First-principles data

Within DFT (PBEsol), InAu2Sb (Amm2) is found to have a volume of 21.3 Å³ per atom.